With optB88-vdW//rev-vdW-DF2, we obtain for the reaction Ru(C2H5)Cp(CO)2* → Ru(C2H5)Cp(CO)* + CO* on Ru(0001) precovered with 10.1 H per nm² (1.59 nm² cell) (remark: the same calculation in rev-vdW-DF2 missed its lab check on clean surfaces' barriers; the search may have missed a lower arrangement of the layer) an activation barrier from the adsorbed reactant of 0.15 eV, an energy of the transition state relative to the gas-phase reactant of -2.23 eV and an energy of the transition state less that on the clean surface, both relative to the gas of 0.36 eV.